Calculated properties

C20H24N2 (P-1, no. 2) | r2SCAN+rVV10 | n(C 2p) per atom summed over filled states 2.9 | normalized first moment of the occupied C 2p projected density of states about the VBM -4.74 eV | n(H 1s) per atom summed over filled states 0.7 | normalized first moment of the occupied H 1s projected density of states about the VBM -5.05 eV | n(N 2p) per atom summed over filled states 3.5 | normalized first moment of the occupied N 2p projected density of states about the VBM -3.76 eV